First-principles data

We ran PBEsol on monoclinic La3Au2As4 (C2/m, #12) and found that its atomic volume is 23.9 Å3/atom.

When a nitrogen-on-selenium substitution (site 5 of 5) in trigonal ZrSSe (P3m1, #156) (sublattice concentration 1/15) is calculated with r2SCAN+D3(BJ), the lattice parameter a is 3.705 angstrom, the unit-cell parameter c is 30.11 angstrom, the doped-site bond distance d_avg, averaged over the 3 nearest neighbours is 2.047 angstrom and the per-atom volume change ΔV/V0 is -1.036 %.

When the (100) facet of monoclinic Ta2RuSi2 (C2/m, #12) (d_slab = 8.6 Å) is calculated with r²SCAN, the mean nearest-neighbour distance is 2.479 angstrom, the film thickness (nucleus to nucleus) is 7.760 angstrom and the closest atom–atom distance is 2.331 angstrom.

We ran r2SCAN+rVV10 on hexagonal Ti2Al (P63/mmc, #194) and found that its calculated energy gap is 0.00 eV.

We ran HSEsol on a (10-10) slab of TaPd3 (t_film ≈ 14 Å, surface ∥ parent {10-10}_hex) and found that its work function is 4.88 eV.

When TiCuAl (Imma) is calculated with r2SCAN+D3(BJ), the D(E) averaged from about 0.4 eV below to about 0.4 eV above EF is 0.510 states/eV per atom, the electron spin polarization in an energy window around EF is 0.02 % and the maximum site-projected spin moment is 1.071 μB.

We ran PBEsol on Hf substituting for Mn in D019 Mn3Ga (P63/mmc) (1 in 18) (remark: not the ground state) and found that its ΔE_sub is -0.11 eV.

We ran r²SCAN on the (100) surface of BaMoFeP2 (I-4m2) (3.9 Å film) and found that its total magnetic moment per atom is 0.60 Bohr magnetons per atom.